Computed values

Task: estimate the HSE06 result for the vacancy-N pair (VB–NB) in h-boron nitride (space group P6<sub>3</sub>/mmc, no. 194) (at the measured lattice, charge -2, spin 1/2, about C1 symmetry, nucleus: B with 3 N at 1.43 to 1.48 Å, 2.39 Å from the atom with the most spin).
Answer: quadrupole coupling eQVzz/h of ¹¹B 3.19 MHz, field-gradient asymmetry η 0.28, net spin on the atom (in its Voronoi cell) 0.088 electrons, net s spin on the atom (in its PAW sphere) 0.002 electrons and net p spin on the atom (in its PAW sphere) 0.043 electrons